Simulation summary

crystal, symmetry, case, experiment, functional, remark, result
hexagonal ScTiRh, #189, -, -, OFR2, -, theoretical band-gap energy 0.00 eV
tetragonal MgCdSi2As4, #82, -, -, DFT-r2SCAN, -, frequency of the lowest Γ-point optical mode (negative values denote imaginary frequencies) 65.21 cm^-1; directionally averaged lattice thermal conductivity κL at 300 K 10.32 W/mK; lattice thermal conductivity perpendicular to the c axis at 300 K 10.49 W/mK; lattice thermal conductivity in the c direction at 300 K 9.972 W/mK; average lattice thermal conductivity of the isotopically pure crystal at 300 K 10.51 W/mK
tetragonal RbMgP, #129, -, -, PET-MAD-S 1.6 (machine-learned potential), -, atomic volume 26.8 Å³/atom
orthorhombic Sr2ZnSbBi, #36, -, -, DFT-r2SCAN, doubtful: a reported test of magnetic order or of stability may not show what is said of it, theoretical band-gap energy 0.49 eV
tetragonal Li2CuPS4, #82, -, -, TASK, -, me* 1.41 m_e
Zr2Pt2AlSb, I-42d, -, -, PET-OMat-S (machine-learned potential), -, polycrystalline shear modulus in the Voigt-Reuss-Hill approximation 65.13 GPa; polycrystalline Young's modulus (Hill) 168.8 GPa; C11 217.3 GPa; C12 101.9 GPa; C13 98.15 GPa; C33 210.5 GPa
Ca4AsSeSCl, I-4m2, +0.5% uniaxial strain along [100], -, DFT-PBEsol, without LO-TO splitting, maximum zone-center phonon frequency (no LO-TO splitting) 227 cm^-1
tetragonal LaPtAs, #109, -, -, DFT-PBEsol, -, atomic volume 22.1 Å³/atom
cubic palladium, #225, -, "plasma energy = 6.5 eV (crystalline, Drude fit)", LDA (VWN), -, "density of states within about 0.2 eV of the Fermi energy 2.270 states/eV per atom; average Fermi velocity 2.897 10⁵ m/s; Drude ħω_p (rms average over x, y and z) 7.296 eV; directionally averaged resistivity–mean free path product 4.134 10⁻¹⁶ Ω m²"
GePbSi2C3Sn, Cm, -, -, DFT-r2SCAN, -, density of states within about 0.4 eV of the Fermi energy 0.077 states/eV per atom; highest Γ-point phonon frequency of the simulation cell 731.3 cm^-1; mixing energy relative to GeSi3C3Sn and GePb3C3Sn in the Cm structure 63.14 meV per atom
monoclinic BaCaFe, #11, -, -, DFT-r2SCAN, -, ρ_calc 3.399 g/cm3; nearest-neighbor distance averaged over all atoms 2.930 Å; a-axis lattice constant 6.347 Å; lattice parameter b 4.215 Å; c-axis length 8.691 Å; cell angle beta (conventional cell) 101.5 degrees
monoclinic zirconium triselenide, #11, -3% biaxial strain parallel to (001), "unstrained ZrSe3 (ZrSe3 type, P21/m): optical gap = 1.25 eV", DFT (LDA), -, theoretical band-gap energy 0.00 eV